Calculated properties

AlLa₃O₆ in Cmc2₁, No. 36, Br substitutional on O (site 3 of 4), 1 out of 24 / hybrid DFT (HSE06) / cell parameter a: 9.462 Å / length of lattice vector b: 11.89 Å / length of lattice vector c: 5.675 Å / average distance from the impurity site to its closest neighbour: 2.606 Å / per-atom volume change ΔV/V0: 3.123 %
wurtzite AlN in P6₃mc, No. 186, Li substitutional on Al, 1 out of 36 / DFT (r2SCAN) / cell parameter a: 3.113 Å / length of lattice vector c: 4.982 Å / doped-site bond distance d_avg, averaged over the 4 nearest neighbours: 2.057 Å / per-atom volume change ΔV/V0: 0.490 %